DFT results

| compound | symmetry | functional | net magnetic moment [μB per atom] |
|---|---|---|---|
| Mn5Al6 | Immm, orthorhombic | DFT-HSE06 | 1.66 |